DFT results

Compound  System  Method  Remark  Change in mean electron barrier of both interfaces on polarization reversal (P$_{up}$ − P$_{down}$) [eV]
orthorhombic (Pca2_1) Hf$_{0.5}$Zr$_{0.5}$O$_2$(001) ferroelectric capacitor with N-terminated TiN(111) electrodes at zero bias  8 cation planes thick, ordered alloy, rock-salt TiN strained to fit the film, abrupt single-domain model, polarization counted from cubic fluorite, with 1/2 O added and 1/2 H added for each outermost cation at its top interface  TASK on r2SCAN+rVV10 geometries  not checked against measurements; an electrode reconstructed  -1.68